Calculated properties

Crystal; Symmetry; System; Method; Average Bader charge of 4 Ge atoms 2.6 Å from the defect center [e]; Average Bader charge of 9 Ge atoms 4.0 Å from the defect center [e]; Average Bader charge of 2 Ge atoms 4.1 Å from the defect center [e]
diamond-cubic Ge; Fd-3m; Sb on Ge's site, at the measured lattice, charge +1; r²SCAN; 0.00; 0.01; 0.01